compound  symmetry  case  theory  calculated Eg [eV]
SrAu5  P6/mmm  -  DFT-HSE06  0.00
Y4P3Se  No. 139  -  DFT-HSE06  0.00
SrO3  Aea2  on the lattice of CaO3  DFT-HSE06  4.61
ScRbO2  No. 122  on the lattice of RbAlO2  evGW0@PBEsol  6.24
Cd3Ag3Al2  P-62m  -  DFT-PBEsol  0.00
InCa2KBr6  No. 146  -  DFT-HSE06  4.33
Bi2O2S  Pnnm  -  PBE0  2.18
K2Li4BiSb  Pmm2  -2.25% uniaxial strain along [001], other dimensions held  DFT-HSE06  1.18
ZrLaBa2O6  No. 12  -2.4% uniaxial strain along [010], other dimensions held  DFT-PBEsol  0.00
Ir2CaSiP  No. 107  on the lattice of CaCo2SiP  HISS  0.00
BeK2GeTe4  No. 82  +3% biaxial strain in the (001) plane  DD-r2SCANH  1.73
Ba4PI4Br  No. 12  -1.6% biaxial strain in the (100) plane  DFT-HSE06  2.32